{"compound": "AlGa₃Te₂SSe", "space_group": "Cm", "method": "rev-vdW-DF2", "mixing energy relative to AlGa₃Te₃Se and AlGa₃S₃Se in the P3m1 structure [meV per atom]": 20.15}